Calculated properties

| compound | case | method | remark | result |
|---|---|---|---|---|
| TiN(111), with a full layer of NH in the places of the next N | reaction N-H* + Ti(OiPr)4 → N-Ti(OiPr)3* + iPrOH (first ligand exchange), 0.93 nm² cell | transition-state theory on r2SCAN+rVV10 | this method missed its lab check on barriers; a higher saddle may lie on the way; crowded by its periodic images; the products lie above the transition state | log10 of the rate constant of crossing the barrier in s⁻¹ (from the adsorbed state, 100 °C) 4.0; log10 of the rate constant of crossing the barrier in s⁻¹ (from the adsorbed state, 200 °C) 5.9; log10 of the rate constant of crossing the barrier in s⁻¹ (from the adsorbed state, 300 °C) 7.1; log10 of the rate constant of crossing the barrier in s⁻¹ (from the adsorbed state, 400 °C) 7.9 |
| H/Si(111) at a coverage of one H on every top-layer Si atom | etch step (*Si)2SiBr2 → the surface without it + SiBr2(g) (SiBr2 leaving; once the site has reacted with 1 HBr), 1.15 nm² cell | transition-state theory on r2SCAN+rVV10 | this method missed its lab check on barriers; the products lie above the transition state; the saddle may be that of another motion | log10 of the rate constant of crossing the barrier in s⁻¹ (25 °C) -30.1; log10 of the rate constant of crossing the barrier in s⁻¹ (250 °C) -10.9; log10 of the rate constant of crossing the barrier in s⁻¹ (600 °C) -0.6 |
| (0001) face of β-Si₃N₄ bearing 6.0 NH₂ and 6.0 NH per 100 Å² | reaction Si-N-H* + Si2Cl6 → Si-N-Si(SiCl3)Cl2* + HCl (next cycle's ligand exchange; following N-H* + SiCl4 → N-SiCl3* + HCl and then N-SiCl3* + NH3 → N-SiCl2(NH2)* + HCl and then N-SiCl2(NH2)* + NH3 → N-SiCl(NH2)2* + HCl and then N-SiCl(NH2)2* + NH3 → N-Si(NH2)3* + HCl; the grafted Si is bonded to one NH of the surface; SiCl3 = trichlorosilyl), 1.50 nm² cell | transition-state theory on HSE06-D3(BJ)//r2SCAN+rVV10 with a ωB97M-V cluster correction | r2SCAN+rVV10 missed its lab check on barriers; the products lie above the transition state | log10 of the rate constant of crossing the barrier in s⁻¹ (from the adsorbed state, 100 °C) 9.3; log10 of the rate constant of crossing the barrier in s⁻¹ (from the adsorbed state, 200 °C) 10.3; log10 of the rate constant of crossing the barrier in s⁻¹ (from the adsorbed state, 300 °C) 10.9; log10 of the rate constant of crossing the barrier in s⁻¹ (from the adsorbed state, 400 °C) 11.3 |
| hydroxylated rutile SnO2(110), with 4.7 terminal OH and 4.7 bridging OH per nm² | reaction O-H* + WF6 → O-WF5* + HF (first ligand exchange), 1.29 nm² cell | transition-state theory on rev-vdW-DF2//r2SCAN+rVV10 | r2SCAN+rVV10 missed its lab check on barriers; sensitive to the slab's thickness; the products lie above the transition state | log10 of the rate constant of crossing the barrier in s⁻¹ (from an intermediate, 300 °C) 7.6; log10 of the rate constant of crossing the barrier in s⁻¹ (from an intermediate, 400 °C) 8.5 |
| α-cristobalite SiO₂(101) with a single-silanol surface concentration of 4.9 × 10¹⁴ cm⁻² | reaction B-O-H* + TiCl4 → B-O-TiCl3* + HCl (next cycle's ligand exchange; following O-H* + BCl3 → O-BCl2* + HCl and then O-BCl2* + H2O → O-BCl(OH)* + HCl and then O-BCl(OH)* + H2O → O-B(OH)2* + HCl; the grafted B is bonded to one O of the surface), 1.63 nm² cell | transition-state theory on HSE06-D3(BJ)//r2SCAN+rVV10 | r2SCAN+rVV10 missed its lab check on barriers | log10 of the rate constant of crossing the barrier in s⁻¹ (from the adsorbed state, 300 °C) 6.5; log10 of the rate constant of crossing the barrier in s⁻¹ (from the adsorbed state, 400 °C) 7.5 |
| otherwise bare Ge(001)-(2×1) | reaction GeCl3* → GeCl2* + Cl* (decomposition of an adsorbed fragment; the group's Cl moves to a surface Ge atom that is two bonds from its site, and its Ge atom bonds to a surface Ge atom that is two bonds from its site) at the two atoms of one dimer (Ge-GeCl3 and Ge-Cl), 2.56 nm² cell | transition-state theory on RPBE//r2SCAN+rVV10 | r2SCAN+rVV10 missed its lab check on barriers; a higher saddle may lie on the way; a state with two lone dangling bonds may have a lower, spin-polarized form; other bonds change too | log10 of the rate constant of crossing the barrier in s⁻¹ (300 °C) 7.0; log10 of the rate constant of crossing the barrier in s⁻¹ (400 °C) 7.9; log10 of the rate constant of crossing the barrier in s⁻¹ (500 °C) 8.6 |
| otherwise clean GaP(110) surface | reaction Ga(C2H5)2* → GaC2H5* + H* + C2H4(g) (β-hydride elimination; the group's β H atom goes to a surface Ga atom that is three or more bonds from its site) at two bonded surface atoms (Ga-H and P-Ga(C2H5)2), 1.25 nm² cell | transition-state theory on rev-vdW-DF2//r2SCAN+rVV10 | not checked against measurements; the products lie above the transition state | log10 of the rate constant of crossing the barrier in s⁻¹ (400 °C) 4.4; log10 of the rate constant of crossing the barrier in s⁻¹ (550 °C) 5.9; log10 of the rate constant of crossing the barrier in s⁻¹ (700 °C) 6.9 |
| uncovered Ta(110) surface | reaction OMe* → H2C=O* + H* (ligand's decomposition on a metal; following MeOH → OMe* + H), 1.23 nm² cell | transition-state theory on rev-vdW-DF2//r2SCAN+rVV10 | - | log10 of the rate constant of crossing the barrier in s⁻¹ (100 °C) 2.8; log10 of the rate constant of crossing the barrier in s⁻¹ (200 °C) 4.9; log10 of the rate constant of crossing the barrier in s⁻¹ (300 °C) 6.2; log10 of the rate constant of crossing the barrier in s⁻¹ (400 °C) 7.1 |